{"compound": "monoclinic InBiSeS2", "space_group": "P21/m", "method": "r2SCAN+rVV10", "mean Bader charge (Bi) [e]": 1.31, "mean Bader charge (In) [e]": 1.33, "mean Bader charge (Se) [e]": -0.87, "mean Bader charge (S) [e]": -0.89}
{"compound": "monoclinic Th2Ce2Te7", "space_group": "Cm", "method": "r2SCAN+rVV10", "nearest neighbours (Ce–Te) [Å]": 3.13, "nearest neighbours (Th–Te) [Å]": 3.13}